| Compound | Symmetry | System | Theory | Valence band maximum below the vacuum level [eV] | observed |
|---|---|---|---|---|---|
| hexagonal TeZn | P6<sub>3</sub>mc | (11-20) slab, 8.7 Å thick film | GGA-PBE | 5.39 | TeZn (F-43m): ionisation energy = 5.79 eV |